{"compound": "orthorhombic LaNi3Pt2", "space_group": "Cmmm", "method": "DFT-r2SCAN", "average interband ε₂ between 800 and 2500 nm": 42}
{"compound": "triclinic Ni2SbO3", "space_group": "P-1", "method": "r2SCAN+U", "formation energy [eV atom⁻¹]": -0.94}
{"compound": "tetragonal V5SiC2", "space_group": "I4/mcm", "method": "DFT-r2SCAN", "shear modulus G [GPa]": 184, "Young modulus [GPa]": 445, "ν": 0.21, "D_calc [g/cc]": 6.01, "bulk modulus [GPa]": 255, "universal elastic anisotropy (AU)": 0.02}
{"compound": "monoclinic C5H13NO7", "space_group": "P21", "method": "r2SCAN+rVV10 shifted to the HSE06 gap", "real part of the refractive index for E ∥ b at 589 nm": 1.55, "refractive index n for 589 nm light polarised at 20° to the c axis": 1.56, "refractive index at 589 nm for light polarized at 14° to a": 1.57}